Calculated properties

When (Ca, Si) co-doped layered hexagonal AlN with 16.7% Ca and 16.7% Si on the cation sites, layers held flat (+1% biaxial strain relative to the wurtzite phase's (0001) plane, one Al₃₂Ca₈Si₈N₄₈ SQS cell) is calculated with DFT-r2SCAN (remark: not checked against measurements), the energy relative to the wurtzite film is 429.1 meV per formula unit.
We ran DFT (LDA) on (Mg, Zr) co-doped layered hexagonal AlN with 8.33% Mg and 8.33% Zr on the cation sites, layers held flat (+2% biaxial strain relative to the wurtzite phase's (0001) plane, one Al₄₀Mg₄Zr₄N₄₈ SQS cell) (remark: not checked against measurements) and found that its energy relative to the wurtzite film is 160.6 meV per formula unit.
When layered hexagonal phase of ZnO with a beryllium cation fraction of 8.33%, constrained to stay flat (+1% biaxial strain relative to the wurtzite phase's (0001) plane, one Zn₄₄Be₄O₄₈ SQS cell) is calculated with DFT-PBEsol (remark: not checked against measurements), the energy relative to the wurtzite film is 201.5 meV per formula unit.
We ran DFT (LDA) on Si-doped layered hexagonal Al₀.₇₅Sc₀.₂₅N with charge-compensating cation vacancies (Si on 6.25%, vacancies on 2.08% of cation sites), layers held flat (-3% biaxial strain relative to the wurtzite phase's (0001) plane, one Al₃₂Sc₁₂Si₃N₄₈ SQS cell) (remark: not checked against measurements) and found that its energy relative to the wurtzite film is 458.6 meV per formula unit.
We ran r²SCAN+rVV10 on (Zn, Ti) co-doped layered hexagonal AlN with 16.7% Zn and 16.7% Ti on the cation sites, layers held flat (-3% biaxial strain relative to the wurtzite phase's (0001) plane, one Al₃₂Zn₈Ti₈N₄₈ SQS cell) (remark: not checked against measurements) and found that its energy relative to the wurtzite film is 564.9 meV per formula unit.
We ran r²SCAN+rVV10 on (Mg, Hf) co-doped layered hexagonal AlN with 16.7% Mg and 16.7% Hf on the cation sites, layers held flat (-1% biaxial strain relative to the wurtzite phase's (0001) plane, one Al₃₂Mg₈Hf₈N₄₈ SQS cell) (remark: not checked against measurements) and found that its energy relative to the wurtzite film is 324.0 meV per formula unit.
When (Mg, Si) co-doped layered hexagonal AlN with 8.33% Mg and 8.33% Si on the cation sites, layers held flat (-1% biaxial strain relative to the wurtzite phase's (0001) plane, one Al₄₀Mg₄Si₄N₄₈ SQS cell) is calculated with r²SCAN+rVV10 (remark: not checked against measurements), the energy relative to the wurtzite film is 499.0 meV per formula unit.
When Hf-doped layered hexagonal AlN with charge-compensating cation vacancies (Hf on 6.25%, vacancies on 2.08% of cation sites), layers held flat (+2% biaxial strain relative to the wurtzite phase's (0001) plane, one Al₄₄Hf₃N₄₈ SQS cell) is calculated with DFT-PBEsol (remark: not checked against measurements), the energy relative to the wurtzite film is 190.9 meV per formula unit.